Simulation summary

r2SCAN predicts that Hf₂ZnAl₃ (space group No. 166) has a formation energy from the elements of -0.50 eV per atom. r2SCAN gives Zr2AgGa3 (space group Cm) a closest Ag–Ga contact distance of 2.51 Å, a nearest-neighbour Ga–Ga distance of 2.51 Å and a closest Zr–Ga contact distance of 2.87 Å. r2SCAN+rVV10 gives Bi₂Ge₂Te₅ (space group No. 160) a number of electrons in occupied 5s states per Te atom of 1.8, a centroid of the occupied Te 5s PDOS (E_VBM = 0) of -11.46 eV, a number of electrons in occupied 5p states per Te atom of 4.2 and a centroid of the occupied Te 5p PDOS (E_VBM = 0) of -3.00 eV. r2SCAN predicts that La₂IrSn₈ (space group No. 123) has an average Bader volume per La atom of 22.5 Å^3, an average Bader volume per Ir atom of 24.2 Å^3 and an average Bader volume per Sn atom of 26.8 Å^3. r2SCAN predicts that PuSn₃ (space group No. 221) has a number of electrons in occupied 6d states per Pu atom of 2.6, an occupied Pu 6d band center relative to the Fermi level of -3.67 eV, a number of electrons in occupied 5f states per Pu atom of 5.6, an occupied Pu 5f band center relative to the Fermi level of -0.83 eV, a number of electrons in occupied 5s states per Sn atom of 1.4 and an occupied Sn 5s band center relative to the Fermi level of -7.14 eV. r2SCAN+rVV10 gives AlPNCl₅ (space group No. 2) a main component V_zz of the EFG tensor at Al of 1.32 ×10²¹ V/m², an Al quadrupolar asymmetry parameter η_Q of 0.54, an Al quadrupolar coupling constant C_Q (absolute value) of 4.67 MHz, a highest NQR transition frequency for Al of 1.33 MHz, a main component V_zz of the EFG tensor at P of -7.14 ×10²¹ V/m² and a P quadrupolar asymmetry parameter η_Q of 0.26. r2SCAN gives Ca₂RuIrSi₂ (space group No. 115) a bulk modulus B_0 of 82 GPa. r2SCAN gives CuAgGa₄ (space group No. 123) a λ at the reflectance dip of 700 nm and a reflectivity at the bottom of the spectral dip of 69 %.